First-principles data

Crystal  Symmetry  Functional  Result
Hf2Pd3Cu4  #12  r2SCAN  free-carrier plasma frequency 3.88 eV; rms electron group velocity at EF 5.51 ×10⁵ m/s; interconnect figure of merit ρλ 19.3 ×10⁻¹⁶ Ω m²; plasma frequency along the direction where it is lowest 3.48 eV; Drude plasma energy (maximum over directions) 4.40 eV; product of resistivity and electron mean free path along the most favourable axis 15.8 ×10⁻¹⁶ Ω m²
Ca2LaAg4  Immm  r2SCAN  free-carrier plasma frequency 3.97 eV; rms electron group velocity at EF 5.21 ×10⁵ m/s; interconnect figure of merit ρλ 17.6 ×10⁻¹⁶ Ω m²; plasma frequency along the direction where it is lowest 3.39 eV; Drude plasma energy (maximum over directions) 4.27 eV; product of resistivity and electron mean free path along the most favourable axis 14.9 ×10⁻¹⁶ Ω m²
Mg4Au5Zn  #123  r2SCAN  free-carrier plasma frequency 8.17 eV; rms electron group velocity at EF 13.1 ×10⁵ m/s; interconnect figure of merit ρλ 9.93 ×10⁻¹⁶ Ω m²; plasma frequency along the direction where it is lowest 7.75 eV; Drude plasma energy (maximum over directions) 8.37 eV; product of resistivity and electron mean free path along the most favourable axis 9.45 ×10⁻¹⁶ Ω m²
Ba6In2NF  #225  r2SCAN+rVV10  free-carrier plasma frequency 2.27 eV; rms electron group velocity at EF 3.40 ×10⁵ m/s; interconnect figure of merit ρλ 34.5 ×10⁻¹⁶ Ω m²; transport spin polarisation -62 %